| Formula | Method | Remark | Result |
|---|---|---|---|
| R-3c Ni3C(10-14) on Fm-3m TaC(100) | r2SCAN+rVV10 | - | work of separation per unit area 3.54 J/m²; shortest nearest-neighbor distance across the interface 1.85 angstrom; interfacial contact potential 0.78 eV |
| Bi$_{2}$O$_{3}$ (010) [P2$_{1}$/c]/GdNbO$_{4}$ (010) [C2/c] | r2SCAN+rVV10 | - | work of separation per unit area 0.54 J/m²; shortest nearest-neighbor distance across the interface 2.19 angstrom; interface dipole (ID) -0.94 eV |
| V-terminated VB$_{2}$ (0001) with an Al (111) overlayer | r2SCAN+rVV10 | - | interface separation energy 4.12 J/m²; work of adhesion (limited to the metal's work of cohesion) 2.06 J/m²; equilibrium contact angle 0 degrees; interlayer distance at the interface 2.09 angstrom |
| ZnS (100) [F$\bar{4}$3m]/BeO (10$\bar{1}$0) [P6$_{3}$mc] | r2SCAN+rVV10 | - | work of separation per unit area 0.48 J/m²; shortest nearest-neighbor distance across the interface 2.03 angstrom; interface dipole (ID) 1.00 eV |
| Ti$_{2}$AlN (0001) [P6$_{3}$/mmc]/NiSi$_{3}$P$_{4}$ (102) [I$\bar{4}$2m] | r2SCAN+rVV10 | this method failed a lab check: work of separation | work of separation per unit area 3.74 J/m² |
| Mo$_{5}$Si$_{3}$ (100) [I4/mcm]/Sr$_{2}$Si (100) [Pnma] | r2SCAN+rVV10 | this method failed a lab check: work of separation | work of separation per unit area 2.08 J/m² |
| BaSO$_{4}$ (100) with a Co (0001) overlayer | r2SCAN+rVV10 | this method failed a lab check: a work of adhesion's change between two substrates | interface separation energy 0.56 J/m²; work of adhesion (limited to the metal's work of cohesion) 0.56 J/m²; equilibrium contact angle 141 degrees |
| Al-terminated Ti$_{3}$AlC$_{2}$ (0001) with a TiN (001) overlayer | r2SCAN+rVV10 | - | interface separation energy 1.52 J/m²; work of adhesion (limited to the metal's work of cohesion) 1.52 J/m²; equilibrium contact angle 98 degrees; interlayer distance at the interface 2.17 angstrom |
| Li$_{3}$NbO$_{4}$ (100) [I$\bar{4}$3m]/NaMgAs (001) [P4/nmm] | r2SCAN+rVV10 | - | work of separation per unit area 0.41 J/m²; shortest nearest-neighbor distance across the interface 2.33 angstrom; interface dipole (ID) -0.14 eV |
| P63/mmc SrCuAs(10-10) on F-43m SiGe(110) | r2SCAN+rVV10 | - | work of separation per unit area 1.28 J/m²; shortest nearest-neighbor distance across the interface 2.29 angstrom; interface dipole (ID) -1.19 eV |
| YSi$_{2}$ (001) [I4$_{1}$/amd]/AgGaTe$_{2}$ (103) [I$\bar{4}$2d] | r2SCAN+rVV10 | this method failed a lab check: work of separation | work of separation per unit area 0.83 J/m² |
| ScPt (111) [Pm$\bar{3}$m]/CoSn$_{2}$ (110) [I4/mcm] | r2SCAN+rVV10 | - | work of separation per unit area 2.34 J/m²; shortest nearest-neighbor distance across the interface 2.42 angstrom; interfacial contact potential -1.79 eV |